DFT results

With HISS, we obtain for a Fe_Al^0 center in iron aluminum silicide (FeAlSi) [I4mm] (27-atom cell) an electronic DOS in a window of about ±0.4 eV centered on the Fermi energy of 0.144 states/eV per atom, a spin polarization around the Fermi energy of -17.83 %, a total magnetic moment per cell of 10.04 μB and a maximum local spin moment of 2.425 μB. With r2SCANh, we obtain for Ba2TbSbO6 [Fm-3m] a theoretical HOMO-LUMO gap of 3.523 eV and a maximum local spin moment of 5.891 μB. Calculations on the (11-20) surface of CuAl3 intermetallic [R-3m] (7.0 Å film) with DFT (r2SCAN) yield a surface formation energy of 1.1 J m-2. Calculations on the (010) surface of YHf5N6 [C2/m] (4.8 Å film) with vdW-DF-cx yield an electronic DOS in a window of about ±0.2 eV centered on the Fermi energy of 0.616 states/eV per atom. Calculations on the (11-20) surface of barium strontium platinum germanide (BaSrPtGe) [R3m] (11.0 Å film) with mBEEF yield an electron work function of 2.9 eV. Calculations on RhCo2Al4 [R-3m] with DFT (PBEsol) yield an electronic DOS in a window of about ±0.2 eV centered on the Fermi energy of 0.610 states/eV per atom, a polycrystalline shear modulus in the Voigt-Reuss-Hill approximation of 89.96 GPa, a VRH Young's modulus of 227.4 GPa, a C11 of 299.1 GPa, a C12 of 104.8 GPa and a C13 of 89.76 GPa. Calculations on Ge substituting for As (next to 1 As and 3 Re) in Re3As7 [Im-3m] (1 in 28) with hybrid DFT (HSE06) (remark: doubtful: it includes the strain energy of another functional's geometry) yield a substitutional energy of -0.8 eV. With DFT (r2SCAN), we obtain for the (0 0 1) MoSi2-type OsAl2 surface (16.6 Å film) an electron work function of 3.2 eV. Calculations on the (10-10) surface of Sc4PdNi2Zn intermetallic [R-3m] (3.9 Å film) with hybrid DFT (HSE06) yield an electronic DOS in a window of about ±0.2 eV centered on the Fermi energy of 0.451 states/eV per atom. Calculations on the (110) surface of Tl2Pb2Se3 [C2/m] (4.1 Å film) with hybrid DFT (HSE06) yield a CBM depth below vacuum of 3.1 eV. Calculations on the (1 0 0) surface of MgAg2Cu intermetallic [I-4m2] (5.9 Å film) with DFT (LDA) yield a theoretical band gap of 0.0 eV. Calculations on the (10-10) surface of Sc3Rh4Cu intermetallic [R-3m] (6.4 Å film) with DFT (r2SCAN) yield an average nearest-neighbor distance of 2.561 Å, an extent of the slab's atomic coordinates along the surface normal of 5.329 Å and a separation of the closest pair of atoms of 2.425 Å.